DFT results

Formula & Space group & System & Functional & Remark & Result \\
\hline
β-N4Si3 & - & As interstitial (As_{i}) & HSE06 & a lower state may be missing; this method missed its lab check on levels & ZPL of the conduction-band-to-defect transition (initial charge state +1) 2.92 eV; structural relaxation energy after a defect of charge +1 captures an electron 1.28 eV; average phonon energy for electron capture in charge state +1 65 meV; classical barrier for nonradiative electron capture in the +1 charge state 0.53 eV; peak photon energy emitted if electron capture by the +1 charge state is radiative 1.65 eV; spectral width of the emission at room temperature (e⁻ capture, initial q = +1) 0.74 eV \\
ionizing electron–SbH2(SH) collision producing SbH2 + SH⁺ + 2e in the gas phase & - & - & ωB97M-V//ωB97X-D3(BJ) & not checked against measurements & thermodynamic threshold (T = 0 K) 12.87 eV \\
Si dangling bond (backed by three O) with added Br near the interface of SiO2 on Si(001) & - & 3.1 Å into the a-SiO2 from interface 1 & HSE06 & one site in one model; the site was built around H, so may be tight; a lower structure may be missing; not checked against measurements & ΔE_rxn for passivation (ref. molecular Br2, EF at Si midgap, neg. = exothermic) -3.12 eV; HBr passivation energy E_pass with 1/2 H2 evolved (EF = Ev + Eg/2 of Si, exothermic if negative) -2.57 eV \\
the aqueous conversion of [MoO3Cl]⁻ (tetrahedral, singlet) to [MoO2Cl(OH)2(H2O)]⁻ (octahedral, singlet) & - & balanced by liquid water & LC-ωPBE-D3(BJ)/SMD//B3LYP-D4 with no outer waters & not checked against measurements & ΔG⦵ at 25 °C 29.3 kJ mol⁻¹ \\
RhH(PF3)4 dissociation into RhH(PF3)3 and PF3 on the Si-terminated (011) surface of MnP-type RhSi (lattice axes b < a < c) & - & - & rev-vdW-DF2 & this method puts whole depositions too far uphill & energy of reaction with all species adsorbed separately -2.32 eV \\
HfO2 on InGaZn4O7 (both amorphous) & - & O atom (bonded to 1 Zn at 1.95 Å and 2 Hf at 2.05 to 2.16 Å; 4.1 Å from the defect's centre; at the interface) at an O vacancy with added 2 H (charge +4; 1.2 Å into the amorphous InGaZn4O7 from the interface) in a stack & r2SCAN ΔSCF on HSE06 geometries & atoms' shifts narrowly missed their lab check; one small model of the interface; includes a wider rearrangement of the stack; the passivant doesn't stay bonded at the defect & O 1s core-level shift (CLS) referenced to the same atom in the defect-free cell 0.55 eV \\
SiH4* → SiH3* + H* on Mo(110) already carrying 2.9 × 10¹⁴ (CH3)3CN/cm² & - & surface cell area 1.75 nm² & RPBE//rev-vdW-DF2 & the clean surface's cell may differ in width; the clean surface's value is doubtful & transition-state energy relative to that on the clean surface, both referenced to the gas phase 0.89 eV \\
Mg2Cu3Si & P63/mmc & r2SCAN structure & PBEsol + Boltzmann transport with a constant mean free path & the same calculation in r2SCAN missed its lab check; so anisotropic that a polycrystal's value can lie far from the mean & low-field ordinary Hall constant at 295 K for a field applied along the a direction (positive if hole-like) 1.31 ×10⁻¹⁰ m³/C; ordinary part of the weak-field Hall coefficient at 295 K for H//c (RH < 0 if electron-like) 1.23 ×10⁻¹⁰ m³/C; direction-averaged ordinary low-field Hall coefficient RH at 295 K (negative for electrons) 1.28 ×10⁻¹⁰ m³/C \\
post-reaction complex of the ligand exchange MoO2Cl2 + AlI3 → MoO2ClI + AlClI2 in the gas phase & - & multiplicity: singlet & r2SCAN-D4//ωB97X-D3(BJ) & not checked against measurements & 298 K enthalpy referenced to the isolated reactants -100.2 kJ mol⁻¹ \\
monoanion [MoO3Cl]⁻ in water solution & - & singlet tetrahedral complex & ωB97M-V/SMD//B3LYP-D4 with 12 explicit outer waters & - & total IAO charge of the explicit outer hydration shell -0.28 e \\
surface reaction CH2CHC(ads) → CHCHC(ads) + H(ads) on the Mo/N-terminated (001) plane of β-Mo2N & - & - & optB88-vdW//rev-vdW-DF2 & the same calculation in rev-vdW-DF2 missed its lab check; the program warned about an electronic state & ETS − EIS, with the adsorbed reactant as initial state 1.58 eV \\
polar o-Hf0.5Zr0.5O2 with 6.25% of the cations replaced by Lu and 1.56% of the O sites left vacant as compensation & - & (001) film with εxx = εyy = 0% in the film plane, one quasirandom Hf15Zr15Lu2O63 supercell, monodomain, index 1 for the long axis, index 3 for the polarization direction relative to fluorite & PBEsol & not checked against measurements & stiffness tensor element c11 364 GPa; stiffness tensor element c22 374 GPa; stiffness tensor element c33 371 GPa; stiffness tensor element c23 127 GPa; stiffness tensor element c13 117 GPa; stiffness tensor element c12 148 GPa \\
clean Si(001)-2×1 & - & reaction NH3(g) → NH2* + H* (dissociative adsorption) at facing atoms of two dimer rows (bare Si and bare Si), 2.36 nm² cell & transition-state theory on HSE06-D3(BJ)//r2SCAN+rVV10 & r2SCAN+rVV10 missed its lab check on barriers; its electronic state is in doubt; the path was followed in a higher electronic state & lg(k/s⁻¹) for passage over the barrier from the adsorbed state at 1000 °C 7.7 \\
gaseous Zr(NH2)2(NMe2) & - & name: diamido(dimethylamido)zirconium & ωB97X-D3(BJ) & - & Hirshfeld charge on Zr 0.54 e; Hirshfeld q(NH2) per ligand -0.20 e; Hirshfeld partial charge of the N(CH3)2 ligand -0.13 e; spin population (Hirshfeld) of the zirconium atom 0.95; integrated Hirshfeld spin density on each amido ligand 0.01; Hirshfeld spin population on the dimethylamido ligand 0.02 \\
O vacancy (V_O) in an MIM stack of amorphous HfO2 with W(110) electrodes & - & in a-HfO2, 5.8 Å from the outermost atomic plane of the electrode at interface 1, coordinated by 4 Hf, 8.8×10¹³ cm⁻² & HSE06 & one site in one model; unstable Bader basins & electrons donated by the defect to the electrode (Bader) 0.03 \\
H_i in a-In-Ga-Zn-O (In:Ga:Zn = 2:1:1) & - & mean across sites & HISS & a learned potential made the glass; not checked against measurements & lowest single-step proton hopping barrier between O atoms, charge state +1 0.77 eV \\
HfO2/SiO2 on Si(001) (model 2) & - & Si atom (bonded to 1 O at 1.67 Å and 3 Si at 2.36 to 2.42 Å; 0.5 Å into the Si from the Si/SiO2 interface at the channel's lower face) in a stack & HSE06 & one small model of the interface & Si IAO charge (ground state) 0.58 e \\
V_O with NH added, near the amorphous Al2O3/amorphous In3GaZn2O8 interface & - & 0.4 Å into the a-Al2O3 from interface 1 & r²SCAN & one site in one model; not checked against measurements & binding energy (positive if bound) relative to a free NH radical, charge 0 before and after 6.30 eV \\
O vacancy with added NH near the interface of amorphous Al2O3 on bixbyite In2O3(001) & - & site in bixbyite In2O3, depth 0.0 Å, origin at interface 1 & HSE06 & one site in one model; not checked against measurements & binding energy (positive if bound) relative to a free NH radical, charge +2 before and after 2.28 eV; binding energy (positive if bound) relative to a free NH radical, charge +1 before and after 4.04 eV; binding energy (positive if bound) relative to a free NH radical, charge 0 before and after 5.30 eV; binding energy (positive if bound) relative to a free NH radical (Fermi level at the VBM of bixbyite In2O3) 2.28 eV; binding energy (positive if bound) relative to a free NH radical (Fermi level at mid-gap of bixbyite In2O3) 3.31 eV; binding energy (positive if bound) relative to a free NH radical (Fermi level at the CBM of bixbyite In2O3) 5.30 eV \\
CHNH2* → CHNH* + H* on Co/Si-terminated CoSi2(110) & - & - & optB88-vdW//rev-vdW-DF2 & not checked against measurements & energy of reaction with all species adsorbed separately -0.20 eV \\
the reaction Al(CH3)2Cl2* → Al(CH3)2Cl* + Cl* on Al-terminated Al3Ta(110) & - & - & RPBE//rev-vdW-DF2 & this method puts whole depositions too far uphill & energy of reaction with all species adsorbed separately -0.01 eV \\
hydroxylated α-quartz SiO2(0001) (9.7 geminal silanols/nm²) & - & etch step (*O)2Si(OH)2 + H2O(g) + H2O(g) → (*O)Si(OH)3 + *OH + H2O(g) (H2O breaking the Si-O back bond, with a second H2O as the proton's relay), 1.44 nm² surface cell & r2SCAN+rVV10 & this method missed its lab check on barriers & forward barrier from the adsorbed state 1.96 eV; transition state energy ETS referenced to the free reactants 0.80 eV; backward activation energy Ea,b (adsorbed products as reference) 0.66 eV \\
the gas-phase dissociative electron attachment e⁻ + MnOBr2 → MnOBr⁻ + Br & - & - & B2GP-PLYP-D3(BJ)//ωB97X-D3(BJ) & not checked against measurements; spin-contaminated & thermodynamic threshold (T = 0 K) -1.13 eV \\
single Rh atom on Se-deficient freestanding monolayer 1H-MoSe2, one Se atom removed from the top surface & - & at the saddle point for penetration through the sheet & r2SCAN+rVV10 & - & z − z_mid, with z_mid the mid-plane of the sheet -1.09 angstrom; net Bader charge of Rh -0.24 e; Hirshfeld spin population of Rh, N↑ − N↓ 0.17 Bohr magnetons; net magnetic moment (spin) 1 Bohr magnetons; distance of closest approach between Rh and Mo atoms 2.21 angstrom; distance of closest approach between Rh and Se atoms 2.33 angstrom \\
bare, unpassivated (001) surface of the C54 polymorph of TiSi2 & - & surface Si atom (bonded to 2 Si and 4 Ti, and to C of the adsorbate; 0.1 Å above the adsorbate-free surface's top heavy atom; one of 2 alike) beside intact adsorbed hexafluorobutadiene, θ = 0.64 nm⁻² & RPBE ΔSCF on r2SCAN+rVV10 geometries & its lab check passed, but had no case like this; the thin slab distorts; the surface is metastable, as it has a lower form; at best metastable, as a reacted form is lower & binding energy Eb of the silicon 2p3/2 level with respect to the Fermi energy after calibration to one experimental line 99.51 eV; Si 2p3/2 CLS relative to the substrate component 0.43 eV \\
3-layer stack of MoSi2N4 in AbBcBbA CaAbAaC AcCbCcA stacking & - & atomic planes listed from the bottom, A/B/C for anions and a/b/c for cations & rev-vdW-DF2 & not checked against measurements & VB edge position relative to E_vac on the upper side -5.516 eV; conduction band minimum relative to the top vacuum level -3.967 eV \\
Ir-on-Ir(111) thermal ALD with an Ir(EtCp)(1,5-cyclooctadiene) half-cycle followed by the HCOOH half-cycle & - & doses: 10 Pa for 2 s then 100 Pa for 10 s, with 5 s purges, cod: 1,5-cyclooctadiene & a mean-field microkinetic model on r2SCAN+rVV10//rev-vdW-DF2 (worse than guessing on published processes) & this model missed its lab check; the model has no sink for the precursor's carbon, so any that stays limits growth; no growth of Ir, with solid C favoured; that may be false, as this functional puts deposition too far uphill & net growth per cycle (GPC) of Ir at 100 °C 0.00 atoms/nm²; net growth per cycle (GPC) of Ir at 200 °C 0.00 atoms/nm²; net growth per cycle (GPC) of Ir at 300 °C 0.00 atoms/nm²; net growth per cycle (GPC) of Ir at 400 °C 0.00 atoms/nm² \\
AlRu & Pm-3m, cubic & Ge on the Al site (Ge_{Al}) & RPBE on r2SCAN geometries & not checked against measurements & defect formation energy of dissolved Ge, chemical potentials fixed by bulk Ge and bulk Al 0.51 eV \\
the gas-phase ligand exchange SiBr4 + Si2H6 → SiHBr3 + SiH3SiH2Br & - & - & ωB97M-V//ωB97X-D3(BJ) & - & Eckart κ(T) for the highest transition state at T = 100 °C 1; Eckart κ(T) for the highest transition state at T = 200 °C 1; Eckart κ(T) for the highest transition state at T = 300 °C 1; Eckart κ(T) for the highest transition state at T = 400 °C 1 \\
SiCl2CH3(a) → CH3(a) + SiCl2(a) at the Si-terminated Mo3Si(110) surface & - & - & optB88-vdW//rev-vdW-DF2 & not checked against measurements & energy of reaction with all species adsorbed separately 0.32 eV \\
RuTi & Pm-3m, cubic & H_{i} migration, tunneling neglected, 1 bar H2, assuming a dilute solution and no compound formation & r2SCAN + harmonic transition-state theory & not checked against measurements & log10 permeability in atoms/(m·s) at 100 °C 7.2; log10 permeability in atoms/(m·s) at 400 °C 12.7; log10 permeability in atoms/(m·s) at 800 °C 15.2 \\
substitutional chlorine pair on neighboring S sites in opposite sublayers of substrate-free monolayer MoS2 (2H phase) & - & - & r2SCAN+rVV10 & such values missed their lab check & ε(0/1−) − Ev 2.06 eV; Ec − ε(0/1−) -0.29 eV; position of the 0/-1 defect transition level relative to E_vac -4.10 eV \\